Task: estimate the DFT-r2SCAN result for CaPd4 (I4/m, No. 87).
Answer: electric field gradient Vzz at Ca -0.24 ×10²¹ V/m², η of the EFG at Ca 0.00, magnitude of the Ca quadrupole coupling constant 0.239 MHz, frequency of the uppermost Ca NQR line 0.051 MHz, electric field gradient Vzz at Pd 4.13 ×10²¹ V/m² and η of the EFG at Pd 0.14